DFT results

formula	symmetry	case	theory	remark	result
Ti4WIr3	I4/mmm	-	r2SCAN	-	ρ_calc 13.18 g/cm³; energy above the convex hull of competing phases -7 meV per atom; atomisation energy per atom 6.81 eV/atom; electronic DOS g(EF) 0.49 per eV per atom
LiTa3O8	C2/c	-	DD-RSH-CAM with spin-orbit coupling	-	calculated DD-RSH-CAM direct–fundamental gap difference Eg,dir − Eg 0.10 eV
SrLaCuS3	Pnma	-	r2SCAN	-	E_f -1.98 eV/atom
Sc3ZrN4	Pm-3m	-	r2SCAN	-	V/N 11.5 Å3/atom
Zr7NbC8	Fm-3m	-	r2SCAN	-	elongation of the Wulff shape 1; Wulff shape flatness 1; area fraction of the dominant facet family in the Wulff shape 100 %; weighted surface energy γ̄ (Wulff shape) 1.655 J m-2; nanoparticle formation energy (size 5 nm) -0.772 eV/atom; Wulff shape sphericity Ψ 0.81
Y5Ir2Te2	Cmce	(100) facet	RPBE	-	adsorption energy of atomic hydrogen at the GGA-RPBE level -0.48 eV; RPBE adsorption energy of CH3 0.67 eV; ΔE_H* − ΔE_CH3* from RPBE -1.16 eV
Cu2HgSnTe2S2	Fmm2	-	r2SCAN+rVV10	-	modulus of rigidity (G) 19 GPa; Young's modulus 53 GPa
V3GaN	Cmcm	no spin	r2SCAN	-	V/N 11.8 Å3/atom
K2PbTe2	Cmc21	(130) facet	r2SCAN	on (130), next to K, Pb and Te	dissociative adsorption barrier of gas-phase H2 (r2SCAN) 1.131 eV; r2SCAN energy of H2 fragments coadsorbed on neighboring sites 0.93 eV; energy of the H2 dissociation transition state with the r2SCAN functional 1.13 eV
ordered In0.75Al0.25Sb	P-43m	-	DD-r2SCANH with spin-orbit coupling	-	calculated bandgap 0.68 eV
Cs6K7	P63/mmc	-	r2SCAN+rVV10	-	bulk modulus K 3 GPa
Ag2CdGeS4	Pna21	Co(Ge) defect	r2SCAN, against HSE06's band edges	-	donor CTL below the CB minimum 1.52 eV; defect acceptor level above the valence band edge 0.89 eV; deepest defect transition level, from the nearer of the VBM and CBM 0.89 eV
Sr3WO6	P21/c	-	HSE06	-	calculated min. direct gap 4.74 eV; calculated band gap including spin-orbit coupling 4.50 eV
orthorhombic perovskite SmScO3	-	-	r2SCAN	-	ε_STH − ε_VBM 1.62 eV; hole self-trapping energy 0.37 eV
Cd2BeTe3	Cmc21	(310) facet	r2SCAN+rVV10	-	specific surface energy 0.38 J m-2
AgCuZnGeTe4	I-4	(101) surface	r2SCAN	-	specific surface energy 0.35 J m-2